First-principles data

When Pd₂Co₂GeSi₃ in Pm is calculated with vdW-DF-cx (remark: doubtful: it includes the strain energy of another functional's geometry), the energy of formation is -0.5 eV/atom.
We ran GGA-PBE on a nanosheet of SnGeBi₄Te₈ and found that its energy of formation is -0.2 eV/atom.
We ran r²SCAN+rVV10 on intermetallic Co₃Pd₂Ni₃ in Pm (remark: doubtful: it includes the strain energy of another functional's geometry) and found that its energy of formation is 0.1 eV/atom.
When Li3Ni4NbO8 in C2/m (spins ferromagnetic) is calculated with TPSS (remark: doubtful: it includes the strain energy of another functional's geometry), the energy of formation is -1.5 eV/atom.